Simulation summary

* Al2SnO5 (space group P-1): a fit to the RPA's screening (on r2SCAN's bands) inverse range of the dielectric screening 1.42 Å⁻¹
* TiS2 (space group P-3m1): a fit to the RPA's screening (on r2SCAN's bands) inverse range of the dielectric screening 1.28 Å⁻¹
* InAlSeS2 (space group Cc): a fit to the RPA's screening (on r2SCAN's bands) inverse range of the dielectric screening 1.21 Å⁻¹
* tetragonal As4HgMgSi2 (space group I-4): a fit to the RPA's screening (on r2SCAN's bands) inverse range of the dielectric screening 1.18 Å⁻¹
* chalcopyrite As2BeSn: a fit to the RPA's screening (on r2SCAN's bands) inverse range of the dielectric screening 1.20 Å⁻¹